Computed values

1. Ti2Rh3Au in P2/m: PET-OMat-S (machine-learned potential) (remark: doubtful: the cell and its end members may not have kept one structure) mixing energy relative to TiRh2 and TiAu2 in the Cmmm structure -11.75 meV/atom